ordered CrGe2Se0.5Te2.5 in C2/m
functional: r²SCAN
net magnetization: 0.67 μB per atom

cobalt gallium selenide Co2Ga2Se5 in P-3m1, at a pressure of 1.5 GPa
functional: HISS
net magnetization: 0.22 μB per atom

gadolinium hydride GdH3 in P63/mmc
functional: GGA-PBEsol
net magnetization: 1.75 μB per atom

Cr2Se2ClI in Pmm2, +1% biaxial strain in the (001) plane
functional: r²SCAN+SOC
net magnetization: 1.00 μB per atom

Mn-Fe-Co-Ni compound MnFeCo3Ni3 in Cccm
functional: HSE
net magnetization: 1.87 μB per atom

Lu2Mn2O3Se2 in I4/mmm, on the lattice of Lu2Fe2O3Se2
functional: TM
net magnetization: 0.81 μB per atom

VMo2S4Te2 in P3m1
functional: r²SCAN+D3(BJ)
net magnetization: 0.12 μB per atom

Co-Fe-Al compound CoFeAl in I4mm
functional: revTPSS
net magnetization: 1.16 μB per atom

cobalt nickel germanide CoNi3Ge2 in P4mm, cell parameters taken from PtNi3Ge2
functional: r²SCAN
net magnetization: 0.15 μB per atom

CdMnOS in Pmmn, spins up-up-down-down
functional: WC
net magnetization: 0.00 μB per atom

Fe-Co compound Fe2Co in P-3m1, +2.4% biaxial strain parallel to (0001), zero out-of-plane strain
functional: GGA-PBEsol
net magnetization: 2.31 μB per atom

zirconium chromium antimonide ZrCrSb in Pnma, under uniaxial strain of -0.8% in the [010] direction
functional: r²SCAN+rVV10
net magnetization: 0.00 μB per atom

Cr-Au-Ni compound CrAu2Ni in I-4m2
functional: r²SCAN
net magnetization: 0.01 μB per atom

vanadium iron rhodium silicide V4Fe7RhSi4 in P-43m, cell parameters taken from Mn4Fe7RhSi4
functional: LDA
net magnetization: 0.25 μB per atom

barium gadolinium selenide Ba3Gd2Se6 in I4/mmm, cell parameters taken from Ba3Lu2Se6
functional: PBEsol+SOC
net magnetization: 1.26 μB per atom

calcium ruthenium oxide CaRuO4 in I41/amd, under biaxial strain of -3% in the (001) plane
functional: vdW-DF2
net magnetization: 0.00 μB per atom

Mn-Rh-Co-Al compound MnRhCoAl in P-43m
functional: PBEsol+SOC
net magnetization: 1.08 μB per atom

Mo-Co-Pt-Ni compound MoCo3Pt2Ni2 in P-4m2, at a pressure of 4 GPa
functional: HSE
net magnetization: 0.81 μB per atom

ruthenium silicide Ru3Si in Fm-3m
functional: HSE
net magnetization: 0.96 μB per atom

L12 Mn3Ge
functional: LDA
net magnetization: 1.63 μB per atom
expt.: Mn3Ge (D0_22, I4/mmm): saturation moment per atom = 0.23 μB (298 K, composition Mn3.4Ge)

FeAlSn in I4mm, +1.5% biaxial strain in the (001) plane
functional: GGA-PBEsol
net magnetization: 0.33 μB per atom

BaSrCrNbO6 in F-43m, opposite spins on successive (111) layers
functional: HSE
net magnetization: 0.00 μB per atom

CrAsS4 in C2/m, started as C2/m (form 1)
functional: HSE
net magnetization: 0.50 μB per atom

V-Cr-Co-Rh compound VCr2CoRh4 in I4/mmm, at a pressure of 3 GPa
functional: SOGGA11
net magnetization: 0.14 μB per atom